Simulation summary

With r2SCAN meta-GGA, we obtain for the zinc rhodium oxide (211) surface (Fd-3m) (remark: may be polar) a surface energy γ of 1.90 J m⁻². With Boltzmann equation in PET-MAD, on a structure that the potential relaxed and DFT didn't, we obtain for SnPN3 (P2_1) (temperature: 300) a relative coherence contribution to the lattice thermal conductivity at 300 K (BTE, machine-learned potential) of 0.91 %, a proportion of heat-carrying phonon scattering due to 4-phonon interactions at 300 K (Peierls-Boltzmann equation, machine-learning force field) of 7.5 %, a phonon mean free path at 50% cumulative lattice thermal conductivity at 300 K (BTE, machine-learning potential) of 169.2 nm, a lattice contribution to the a-axis thermal conductivity at 300 K (MLFF + BTE) of 8.86 W/(m K), a lattice thermal conductivity κb at 300 K from BTE calculations with an ML potential of 13.85 W/(m K) and a lattice thermal conductivity along [001] at 300 K obtained by solving the BTE with MLIP force constants of 9.63 W/(m K). Calculations on the YVNi2Sn2 (11-20) surface (R3m) (without spin polarization) with r2SCAN meta-GGA yield a surface energy γ of 1.66 J m⁻². With Boltzmann equation in r²SCAN+rVV10, with Zn's mass set to 112.4, we obtain for ZnSb2 (I4_122) (temperature: 300, mass of: Zn, mass: 112.4) (remark: without scattering by electrons) an average lattice thermal conductivity at 300 K (BTE, r2SCAN) with the atomic mass of one element changed of 1.78 W/(m K), a lattice thermal conductivity along the most conductive direction at 300 K (BTE, r2SCAN, atomic mass of one element changed) of 2.23 W/(m K), a lattice thermal conductivity along the least conductive direction at 300 K (BTE, r2SCAN, one element's atomic mass modified) of 1.56 W/(m K), a κL,max/κL,min at 300 K (r²SCAN, BTE, mass of one element modified) of 1.43, an isotopically pure average lattice thermal conductivity at 300 K (r2SCAN, BTE, one element's mass changed) of 1.79 W/(m K) and a BTE-calculated LTC along the a axis at 300 K using r2SCAN with one element assigned a different mass of 1.56 W/(m K). Calculations on HgGaAlSe4 (I-4) with r²SCANh yield a theoretical minimum vertical gap between the valence and conduction bands of 2.11 eV, a bandgap calculated with spin–orbit coupling (SOC) of 1.98 eV, a ρ of 5.60 g/cm³ and a decomposition energy ΔEd (compound minus competing phases) of 1 meV per atom. Calculations on Ba5AlI4 (I4/m) with r2SCAN meta-GGA yield a current spin polarization (I_maj − I_min)/(I_maj + I_min) of 0.00 %, a min. plasma freq. over all directions of 1.64 eV, a free-carrier plasma frequency along the direction where it is highest of 2.05 eV, an electron mean free path–resistivity product λρ_0 of 63.0 10⁻¹⁶ Ω m², a (ρλ)_min (best transport axis) of 50.1 10⁻¹⁶ Ω m² and a ρλ figure of merit along the least favorable axis of 72.3 10⁻¹⁶ Ω m². With r²SCAN+rVV10, we obtain for the In5Bi2Te (001) surface (I4/mcm) a WF of 4.43 eV. With r²SCAN+rVV10, we obtain for the barium monosilicide (010) surface (Cmcm) a WF of 1.73 eV.